First-principles data

Calculations on a defect pair of Al at a substitutional site and Be at a substitutional site in cubic diamond (carbon) (charge +1, spin 1, about C3v symmetry, nucleus: C with 4 C at 1.53 to 1.54 Å, 2.42 Å from the atom with the most spin, mean of 6 alike) with r2SCAN on HSE06 geometries (remark: in a test radical the isotropic part was over 25% off the all-electron value) yield an isotropic ¹³C hyperfine coupling constant of 7.55 MHz and a ¹³C anisotropic hyperfine parameter b (A∥ = a + 2b) of 2.33 MHz. Calculations on a Ga-for-Si substitution in 4H-carborundum in #186 (4H polytype, charge 0, spin 1/2, on the hexagonal site of Si, about C1 symmetry, nucleus: C with 4 Si at 1.89 to 1.90 Å, 6.27 Å from the atom with the most spin) with r2SCAN on HSE06 geometries (remark: in a test radical the isotropic part was over 25% off the all-electron value) yield an isotropic ¹³C hyperfine coupling constant of 8.97 MHz and a ¹³C anisotropic hyperfine parameter b (A∥ = a + 2b) of 6.13 MHz.